Simulation summary

Within GW (G0W0 from r2SCAN), ordered Ba2SeBr0.5Cl1.5 (Cm, monoclinic) is found to have a calculated band gap of 5.02 eV.
Within PET-OMat-S (machine-learned potential), Ga5N2As3 (I-4m2) (remark: without LO-TO splitting) is found to have a top optical phonon of 454 cm-1.
LiScSn2O6 (R3) (+2.4% uniaxial strain along [0001]) was studied in rigid-ion Morse (force field), where its energy relative to the unstrained cell equals 4.296 meV/atom and its uniaxial stress, positive in tension equals 5.020 GPa.
Within LDA, ZnO (F-43m) (+1.2% uniaxial strain along [001]) is found to have a calculated band gap of 0.69 eV. In the lab, unstrained ZnO (zinc blende, F-43m) shows a band gap of 3.27 eV.
Within GGA-PBEsol, Mg5AsP7 (Cm, monoclinic) is found to have a bulk modulus of 66 GPa.
Within optB88-vdW, LiCdPTe4 (I-4, tetragonal) (-2.4% uniaxial strain parallel to [110]) is found to have a lowest optical phonon at the zone centre (negative if imaginary) of 25.26 cm⁻¹.
Mn2N (P63/mmc) was studied in vdW-DF-cx, where its volume equals 8.5 Å³/atom.
Mg4AuSn (I422, tetragonal) was studied in HSE, where its volume equals 22.2 Å³/atom.
CaCuGe (P-6m2, hexagonal) (cell parameters taken from SrCuGe) was studied in r²SCAN, where its density of states within about 0.2 eV of the Fermi level equals 0.486 states/eV per atom, its mean Fermi velocity equals 6.109 10⁵ m/s, its Drude plasma energy (mean over directions) equals 5.024 eV, its Drude plasma energy (in the basal plane) equals 5.835 eV, its Drude plasma energy (along c) equals 2.760 eV and its resistivity times mean free path, ρλ (mean over directions) equals 14.46 10⁻¹⁶ Ω m².
Within GGA-PBEsol, PtZn2In (I-4m2, tetragonal) (cell parameters taken from PtAu2In) is found to have a resistivity times mean free path, ρλ (in the basal plane) of 12.81 10⁻¹⁶ Ω m² and a resistivity times mean free path, ρλ (along c) of 21.24 10⁻¹⁶ Ω m².
Within MS-B86bl, anti-CdI2-type Ti2O (P-3m1) is found to have an energy of formation of -1.76 eV/atom.
Within vdW-DF3-opt2, Ca2HgNSb (P4/mmm) is found to have a volume of 21.6 Å³/atom.
Zr6Si2Al (P-62m, hexagonal) was studied in LDA, where its density of states within about 0.2 eV of the Fermi level equals 1.121 states/eV per atom.
BaSrLuBiO6 (F-43m, cubic) was studied in GGA-PBEsol, where its highest zone-centre vibration of the computed cell equals 721.4 cm⁻¹.
ordered In0.6Al0.4P0.8Sb0.2 (R3m, rhombohedral) was studied in HSE, where its energy of formation equals -0.36 eV/atom.
Within GGA-PBEsol, InGa5Al2P8 (R3m) is found to have a volume of 20.8 Å³/atom.